First-principles data

According to Stillinger-Weber (force field), Hg$_{6}$S$_{4}$SeTe [P3m1, #156] has a lowest optical phonon frequency at Γ (imaginary shown as negative) of 22.94 cm-1.